Task: estimate the r²SCAN+rVV10 result for the etch step H2O2(g) → H2O (near the surface, with no covalent bond to it) + O (on a further Si and a further Si), with the surface's Si-Si parted (the first reaction of H2O2 near the Si-Si dimer bond of (*Si)2(*SiH)SiH; biaxially strained by -2%) on silicon (100) surface in the 2×1 reconstruction with one hydrogen atom at each end of every dimer (1.14 nm² cell) (remark: not checked against measurements).
Answer: initial-state adsorption energy Ead (negative for binding) -0.26 eV and E_rxn (product minus isolated reactants) -5.38 eV

Task: estimate the HSE06-D3(BJ)//r²SCAN+rVV10 result for the etch step (*Ge)2(*GeH)GeBr + HCl(g) → (*Ge)2GeBrCl + *GeH2 (HCl breaking the Ge-Ge dimer bond) on germanium (100) surface in the 2×1 reconstruction with one hydrogen atom at each end of every dimer (1.28 nm² cell) (remark: not checked against measurements).
Answer: initial-state adsorption energy Ead (negative for binding) -0.28 eV, E_rxn (product minus isolated reactants) 0.08 eV and reaction energy at the most favourable site found (product relative to separated reactants) -0.39 eV

Q: What does r²SCAN+rVV10 give for the etch step (*O)3SiF + H2O(g) → (*O)2SiF(OH) + *OH (H2O breaking the Si-O back bond) on amorphous SiO2 with 1.4 free OH per nm² (at the Si that starts bonded to F at 1.58, O at 1.63, O at 1.63 and O at 1.65 Å, whose 1.65 Å bond breaks, 1.45 nm² cell) (remark: not checked against measurements; one patch of a glass that a learned potential made; one site of one small amorphous model; the surface is metastable, as it has a lower form)?
A: The initial-state adsorption energy Ead (negative for binding) is -0.95 eV and the E_rxn (product minus isolated reactants) is -1.88 eV.